Simulation summary

We ran PBEsol on a thin (11-20)-oriented layer of Y2AsSb (ca. 8 Å thick, in the ordered crystal's own setting, outermost Y sites occupied by La) and found that its density of states within about 0.2 eV of the Fermi level is 0.229 states/eV per atom. We ran r²SCAN+D3(BJ)-ATM on CdSnO3 (space group R3c) and found that its mean electron effective mass is 0.19 m_e. We ran r2SCAN on Pd2NiAu (space group R-3m) and found that its volume is 14.8 Å³/atom. When tetragonal Al4Ni3Co3Ta2 (space group I4/mmm, No. 139) is calculated with PBEsol, the volume is 12.2 Å³/atom. We ran r2SCAN on a trigonal Cu2Rh(0001) slab (space group P-3m1, No. 164) (film thickness 18.8 Å) and found that its mean distance to the nearest neighbour is 2.559 Å, its distance between the film's outermost nuclei is 16.78 Å and its shortest distance between two atoms is 2.503 Å. When a neutral Va_Zn center in tetragonal ZnPd5Nb (space group P4/mmm, No. 123) (28-atom supercell) is calculated with HSE06, the density of states within about 0.4 eV of the Fermi level is 0.264 states/eV per atom. We ran r2SCAN on a rhombohedral ZnAuMgBa(11-20) slab (space group R3m, No. 160) (film thickness 4.7 Å) and found that its calculated band gap is 0.00 eV. When Cd substituting for Ca in CaPtF6 (space group R-3) (1 in 4) is calculated with SG4, the substitution energy is 5.50 eV. When an atomically thin sheet of monoclinic WTa3Se8 (space group Cm, No. 8) (2 layers thick) is calculated with WC, the work function is 5.40 eV. When a neutral Au_Zn center in rhombohedral AlZn2AgAu4 (space group R-3m, No. 166) (vs. pure elements, 32 atoms/cell) is calculated with HSE06 (remark: doubtful: it includes the strain energy of another functional's geometry), the formation energy is 0.56 eV. We ran PBEsol on a W_Ba center in cubic perovskite SnBaO3 (1 of 7 replaced) (remark: doubtful: the cell isn't fully relaxed) and found that its net spin moment of the cell is 2.963 μB and its largest spin moment on one atom is 1.408 μB. We ran WC on a Pb_Si center in cubic Sc3SiC (space group Pm-3m, No. 221) (1 of 8 replaced) (remark: doubtful: it includes the strain energy of another functional's geometry) and found that its substitution energy is -0.08 eV.